With r2SCAN+rVV10, we obtain for 1T-HfS2 monolayer, free-standing, with one top-side S point vacancy and one Hf atom (at the first-order saddle point of the penetration path) (remark: the spin state depends on the k-mesh) a m_Hirshfeld(Hf) of 0.03 μ_B and a total magnetic moment of 0 μ_B.